HSE06 + Boltzmann transport with a constant mean free path run on D024 TiPd3 [No. 194], r2SCAN structure (remark: the same calculation in r2SCAN missed its lab check) finished: n_H(295 K) from the magnitude of the mean Hall coefficient = 0.740 ×10²² cm⁻³, μ_Hall/ℓ (T = 295 K, MFP ℓ in nm) = 2.24 cm²/Vs
r²SCAN + Boltzmann transport with a constant mean free path run on Ni3Ti-type ZrPd3, r2SCAN structure (remark: this method missed its lab check) finished: n_H(295 K) from the magnitude of the mean Hall coefficient = 1.33 ×10²² cm⁻³, μ_Hall/ℓ (T = 295 K, MFP ℓ in nm) = 1.39 cm²/Vs
HSE06 + Boltzmann transport with a constant mean free path run on HgPt2Se3 [P-3m1], r2SCAN structure (remark: the same calculation in r2SCAN missed its lab check; this method found a gap on its coarse mesh, which may be false) finished: n_H(295 K) from the magnitude of the mean Hall coefficient = 0.270 ×10²² cm⁻³, μ_Hall/ℓ (T = 295 K, MFP ℓ in nm) = 2.83 cm²/Vs
r²SCAN+SOC + Boltzmann transport with a constant mean free path run on hexagonal HfRuSi [No. 189], r2SCAN structure (remark: the same calculation in r2SCAN missed its lab check; so anisotropic that a polycrystal's value can lie far from the mean) finished: n_H(295 K) from the magnitude of the mean Hall coefficient = 1.33 ×10²² cm⁻³, μ_Hall/ℓ (T = 295 K, MFP ℓ in nm) = 3.04 cm²/Vs
r²SCAN + Boltzmann transport with a constant mean free path run on tetragonal Sc2Ir5SiB2 [No. 127], r2SCAN structure (remark: this method missed its lab check; so anisotropic that a polycrystal's value can lie far from the mean) finished: n_H(295 K) from the magnitude of the mean Hall coefficient = 0.952 ×10²² cm⁻³
PBEsol + Boltzmann transport with a constant mean free path run on hexagonal YMgAl [No. 189], r2SCAN structure (remark: the same calculation in r2SCAN missed its lab check; the mean Hall coefficient's sign depends on the scattering that is assumed; so anisotropic that a polycrystal's value can lie far from the mean) finished: n_H(295 K) from the magnitude of the mean Hall coefficient = 0.197 ×10²² cm⁻³, μ_Hall/ℓ (T = 295 K, MFP ℓ in nm) = 4.89 cm²/Vs
r²SCAN + Boltzmann transport with a constant mean free path run on η-TiNi3, r2SCAN structure (remark: this method missed its lab check; the bands' parts of the mean Hall coefficient nearly cancel, so unequal scattering could change even its sign) finished: n_H(295 K) from the magnitude of the mean Hall coefficient = 1.42 ×10²² cm⁻³, μ_Hall/ℓ (T = 295 K, MFP ℓ in nm) = 0.907 cm²/Vs
HSE06 + Boltzmann transport with a constant mean free path run on tetragonal YTe2 [No. 129], r2SCAN structure (remark: the same calculation in r2SCAN missed its lab check; without dispersion, so weakly bound layers or chains may lie too far apart; may not be converged; so anisotropic that a polycrystal's value can lie far from the mean; numerically unsure, as it hardly conducts in one direction) finished: n_H(295 K) from the magnitude of the mean Hall coefficient = 2.11 ×10²² cm⁻³
LAK + Boltzmann transport with a constant mean free path run on monoclinic Li4Ba3Sn8 [No. 12], r2SCAN structure, axes b < c < a (remark: the same calculation in r2SCAN missed its lab check; so anisotropic that a polycrystal's value can lie far from the mean) finished: n_H(295 K) from the magnitude of the mean Hall coefficient = 0.159 ×10²² cm⁻³, μ_Hall/ℓ (T = 295 K, MFP ℓ in nm) = 4.57 cm²/Vs
HSE06 + Boltzmann transport with a constant mean free path run on cubic ScCu4Sn [No. 216], r2SCAN structure (remark: the same calculation in r2SCAN missed its lab check; the lattice has imaginary phonons at 295 K in one or more functionals) finished: n_H(295 K) from the magnitude of the mean Hall coefficient = 2.81 ×10²² cm⁻³, μ_Hall/ℓ (T = 295 K, MFP ℓ in nm) = 1.79 cm²/Vs
r²SCAN+SOC + Boltzmann transport with a constant mean free path run on D022-TiGa3, r2SCAN structure (remark: the same calculation in r2SCAN missed its lab check) finished: n_H(295 K) from the magnitude of the mean Hall coefficient = 2.82 ×10²² cm⁻³, μ_Hall/ℓ (T = 295 K, MFP ℓ in nm) = 1.55 cm²/Vs
LAK + Boltzmann transport with a constant mean free path run on CaPdPb [P-62m], r2SCAN structure (remark: the same calculation in r2SCAN missed its lab check) finished: n_H(295 K) from the magnitude of the mean Hall coefficient = 1.29 ×10²² cm⁻³, μ_Hall/ℓ (T = 295 K, MFP ℓ in nm) = 2.33 cm²/Vs
HSE06 + Boltzmann transport with a constant mean free path run on L12 NbRh3, r2SCAN structure (remark: the same calculation in r2SCAN missed its lab check) finished: n_H(295 K) from the magnitude of the mean Hall coefficient = 5.65 ×10²² cm⁻³, μ_Hall/ℓ (T = 295 K, MFP ℓ in nm) = 1.03 cm²/Vs
PBEsol + Boltzmann transport with a constant mean free path run on SrCd2 [Imma], r2SCAN structure, axes a < b < c (remark: the same calculation in r2SCAN missed its lab check) finished: n_H(295 K) from the magnitude of the mean Hall coefficient = 9.58 ×10²² cm⁻³, μ_Hall/ℓ (T = 295 K, MFP ℓ in nm) = 0.335 cm²/Vs
HSE06 + Boltzmann transport with a constant mean free path run on LaAlSi2 [P-3m1], r2SCAN structure (remark: the same calculation in r2SCAN missed its lab check; so anisotropic that a polycrystal's value can lie far from the mean) finished: n_H(295 K) from the magnitude of the mean Hall coefficient = 0.524 ×10²² cm⁻³, μ_Hall/ℓ (T = 295 K, MFP ℓ in nm) = 4.72 cm²/Vs
HSE06 + Boltzmann transport with a constant mean free path run on delta-Ni5Ga3, r2SCAN structure, axes c < a < b (remark: the same calculation in r2SCAN missed its lab check) finished: n_H(295 K) from the magnitude of the mean Hall coefficient = 2.72 ×10²² cm⁻³, μ_Hall/ℓ (T = 295 K, MFP ℓ in nm) = 1.76 cm²/Vs